Calculated properties

optB88-vdW predicts that Ca3AsBr3 [Pm-3m] has a formation energy of -2.2 eV atom⁻¹.
PBEsol predicts that LaPrSc2Pt4Zn2 [C222] has a formation energy of -0.9 eV atom⁻¹.
PBEsol predicts that Ca2Zr2PbGeO10 [P1] has a formation energy of -2.6 eV atom⁻¹.
r2SCAN predicts that the titanium niobium nitride Ti3NbN2 [Imm2] has a formation energy of -1.3 eV atom⁻¹.